Formula & Space group & System & Functional & Remark & Heat of solution at saturation [eV] & Change of volume [Å³ per solute atom] \\
\hline
Y$_{7}$Rh$_{3}$ & P6$_{3}$mc, #186 & single silicon impurity atom & r2SCAN meta-GGA & it replaces Rh & 0.43 & 3.7 \\